Simulation summary

RhP (Cmcm) was studied in HSE12s+SOC, where its calculated electronic band gap equals 0.00 eV. Experiment gives RhP (phase not stated) a band gap of 0 eV (a metal, no gap).

Cd3 Se7 Zn4 (R3m, #160) (-2% biaxial strain in the (0001) plane) was studied in DFT-HSE06, where its calculated lowest direct band-gap energy E_dir equals 1.664 eV, its strain energy equals 6.759 meV/atom and its average in-plane stress (σxx + σyy)/2 (tensile > 0) equals -2.162 GPa.